Compound & Space group & System & Method & Remark & Surface energy [J/m²] \\
\hline
(2 1 0)-oriented CaCd3Se4 surface & P-43m & - & r2SCAN+rVV10 & - & 0.60 \\
NdMoO4Br & P-1 & (010) surface & r2SCAN & - & 0.42 \\
(01-18)-oriented Sb8Te3 surface & R-3m & - & r2SCAN+D4 & - & 0.43 \\
(10-11)-oriented Hf3O surface & R-3c & - & PBEsol & - & 2.28 \\
Th3Cd2C & P4132 & (211) surface & r2SCAN & - & 1.11 \\
(2 1 1)-oriented B3 calcium telluride surface & - & - & r2SCAN+rVV10 & - & 0.57 \\
(11-26)-oriented HgRh4Y3 surface & R-3m & - & r2SCAN & - & 1.52 \\
Y5Cd4Al & P4/mmm & (105) surface & r2SCAN & - & 1.09 \\
(0 0 1)-oriented CsNbS5 surface & P21/c & - & r2SCAN & - & 0.11 \\
(1 5 1)-oriented Au2Bi2Ca3 surface & Cmmm & - & PBEsol & - & 0.68 \\
(2 1 1)-oriented EuO4Y2 surface & Fd-3m & - & r2SCAN & may be polar & 1.24 \\
(2 2 1)-oriented L12-ordered IrMn3 surface & - & - & r2SCAN & - & 2.12 \\
ZnIn3AsSe4 & P1 & (001) surface & r2SCAN+rVV10 & - & 0.60 \\
(0 0 1)-oriented Co2Hf2Si3Ti surface & Cmcm & - & r2SCAN & - & 2.25 \\
(10-11)-oriented huntite-type yttrium gallium borate surface & R32 & - & r2SCAN & - & 0.91 \\
(0 1 0)-oriented AgGaS5Zn3 surface & P1 & - & r2SCAN & - & 0.42 \\
(1 -1 0)-oriented Li2Pt2Sn surface & P-1 & - & r2SCAN+rVV10 & - & 1.01 \\
(2 1 0)-oriented Cu2OZr3 surface & P4132 & - & r2SCAN+rVV10 & - & 1.94 \\
AlTi4N3 & P63/mmc & (10-10) surface & r2SCAN & - & 1.92 \\
(1 1 0)-oriented CdCu4S8Sn2Zn surface & P-42m & - & r2SCAN & - & 0.51 \\
(0001)-oriented AlB2-type magnesium diboride surface & P6/mmm & - & r2SCAN & - & 2.09 \\
(0001)-oriented ClCuO2Ra2 surface & R-3m & - & r2SCAN+U+rVV10 & may be polar & 1.26 \\
(0 0 1)-oriented AlSi3Ti2 surface & Amm2 & - & r2SCAN+rVV10 & - & 1.86 \\
(1 0 1)-oriented BCoMo surface & Pnma & without spin polarization & r2SCAN & - & 3.80 \\